First-principles data

With GGA-PBE, we obtain for NbSiC2 (#156) a density of 4.851 g/cm³, a mean distance to the nearest neighbour of 1.973 Å, a lattice constant a of 3.233 Å, a lattice constant c of 10.96 Å and a mean distance from the Nb site to its 4 nearest neighbours of 2.076 Å.
With PBE+D3(BJ), we obtain for Zr4S5Se3 (#6) a density of 4.610 g/cm³, a mean distance to the nearest neighbour of 2.581 Å, a lattice constant a of 6.357 Å, a lattice constant b of 3.675 Å, a lattice constant c of 11.75 Å and a β of the conventional cell of 90.29 °.
Calculations on RbAgCuBr4 (#119) with GGA-PBEsol yield a density of 3.991 g/cm³, a mean distance to the nearest neighbour of 2.595 Å, a lattice constant a of 7.125 Å, a lattice constant c of 9.450 Å and a mean distance from the Ag site to its 4 nearest neighbours of 2.621 Å.
In the lab, CaTiO3 (Pm-3m) shows a = 3.897 Å (cubic perovskite, high-temperature phase, above 1634 K). In the lab, CaTiO3 (orthorhombic, Pnma) shows a density of 4.1 g/cm³. Calculations on cubic CaTiO3 (optimized from Pm-3m input geometry) with r²SCAN yield a density of 3.930 g/cm³, a mean distance to the nearest neighbour of 2.089 Å, a lattice constant a of 3.858 Å and a shortest distance from Ti to another atom of 1.929 Å.